First-principles data

Compound & System & Method & Remark & Position of the (+1/-1) defect level below the bottom of the conduction band (energetically most favourable site for each charge, hydride centres only at -1) [eV] & Thermodynamic (+1/-1) level measured downwards from the conduction band minimum, with the site optimized separately for each charge state [eV] \\
\hline
interstitial H in amorphous InGaZnO4 & 168-atom sample no. 7 & DD-PBE0 & a learned potential made the glass; not checked against measurements & -0.44 & -0.09 \\